Calculated properties

crystal & symmetry & functional & result \\
\hline
Rh$_{5}$VTi$_{6}$ & Immm & r2SCAN meta-GGA & average Bader charge of Ti 1.33 e; average Bader charge of V -0.11 e; average Bader charge of Rh -1.57 e \\
Ag2BeBr4 & I-42m, tetragonal & HSE06 hybrid DFT & calculated energy band gap 3.72 eV \\